compound	system	theory	remark	Hf 4f7/2 BE (vs. E_vac of the adsorbate-free surface, one-point calibration to experiment) [eV]
a-HfO2 with F coverage of 6.7 nm⁻²	surface Hf atom (bonded to 5 O and F, and to N of the adsorbate; 3.3 Å below the adsorbate-free surface's top heavy atom) beside intact adsorbed HfCp(NMe2)3, coverage 0.84 × 10¹⁴ cm⁻²	HSE06 ΔSCF on r²SCAN+rVV10 geometries	its lab check passed, but had no case like this; one small patch, and a learned potential made the glass; the surface is metastable, as it has a lower form; its calibration, in a metal, may not carry over; less sure for a transition metal in a compound	22.27